Computed values

hexagonal Ti5ZnGa3 (No. 193) | r²SCAN | formation enthalpy -0.46 eV atom⁻¹
rhombohedral Sc7In24AlS48 (No. 146) | r2SCANh | formation enthalpy -1.08 eV atom⁻¹
NdFe4B4 (P42/n) | r²SCAN | formation enthalpy -0.30 eV atom⁻¹
orthorhombic Fe5Pd (No. 65) | r²SCAN | formation enthalpy -0.02 eV atom⁻¹
hexagonal Hf4AlC2N (No. 194) | r²SCAN | formation enthalpy -1.18 eV atom⁻¹
Hf3Se2 (I4/mmm) | r2SCAN+D4 | formation enthalpy -1.08 eV atom⁻¹
monoclinic Ga3Se2S2 (No. 12) | r2SCAN+rVV10 | formation enthalpy -0.56 eV atom⁻¹
Mn3Si (P63/mmc) | r²SCAN | formation enthalpy -0.21 eV atom⁻¹; vs expt.: Mn3Si (Fm-3m): formation enthalpy = -103 kJ/mol, or -0.268 eV/atom (298 K)
monoclinic Y3Te4 (No. 12) | r2SCAN+rVV10 | formation enthalpy -1.68 eV atom⁻¹
TmGaTe2 (R-3m) | r2SCAN+rVV10 | formation enthalpy -1.03 eV atom⁻¹
rhombohedral La6NbO12 (No. 148) | r2SCAN+rVV10 | formation enthalpy -3.53 eV atom⁻¹
orthorhombic CsCuHfSe3 (No. 63) | r2SCAN+rVV10 | formation enthalpy -1.32 eV atom⁻¹
wolframite-type manganese(II) tungstate | r2SCAN+rVV10 | formation enthalpy -2.35 eV atom⁻¹; vs expt.: formation enthalpy = -1305 kJ/mol (monoclinic, 298 K)
orthorhombic Y2Ru2Al (No. 71) | r²SCAN | formation enthalpy -0.51 eV atom⁻¹
monoclinic CuC2N4H3 (No. 14) | r2SCAN+rVV10 | formation enthalpy -0.03 eV atom⁻¹
rhombohedral YInSe3 (No. 160) | rev-vdW-DF2 | formation enthalpy -1.20 eV atom⁻¹
cubic Ti2Ni21B6 (No. 225) | r²SCAN | formation enthalpy -0.36 eV atom⁻¹
trigonal CsNb12S16 (No. 147), spin polarization neglected | r²SCAN | formation enthalpy -1.35 eV atom⁻¹
trigonal Cd4Ta2O9 (No. 165) | HSE | formation enthalpy -1.99 eV atom⁻¹
orthorhombic perovskite scandium aluminate | r²SCAN | formation enthalpy -3.58 eV atom⁻¹
orthorhombic Ti2Co3Pt3 (No. 47) | r²SCAN | formation enthalpy -0.62 eV atom⁻¹
IrSb2 (Pa-3) | r²SCAN | formation enthalpy -0.28 eV atom⁻¹
tetragonal Ba3SnO5 (No. 140) | HSE | formation enthalpy -2.33 eV atom⁻¹
rock-salt CaO (Fm-3m) | r²SCAN | formation enthalpy -3.23 eV atom⁻¹; vs expt.: formation enthalpy = -635.1 kJ/mol (cubic, 298 K)
tetragonal BaLaCuO2(BO3) (No. 100) | r²SCAN | formation enthalpy -2.73 eV atom⁻¹
Y20MnSi11 (Amm2) | r²SCAN | formation enthalpy -0.70 eV atom⁻¹
Zr7Pt10 (Cmce) | MS2 | formation enthalpy -1.11 eV atom⁻¹
monoclinic RuSb3O7 (No. 5) | r2SCAN+rVV10 | formation enthalpy -1.26 eV atom⁻¹
MnFe3Si4 (R3) | GGA-PBEsol | formation enthalpy -0.59 eV atom⁻¹
monoclinic Ba3Si4P6 (No. 11) | HSE | formation enthalpy -0.77 eV atom⁻¹
HfZn3 (Cmcm) | r²SCAN | formation enthalpy -0.24 eV atom⁻¹
orthorhombic Mg2TiO2(BO3) (No. 55) | r2SCAN+U | formation enthalpy -3.05 eV atom⁻¹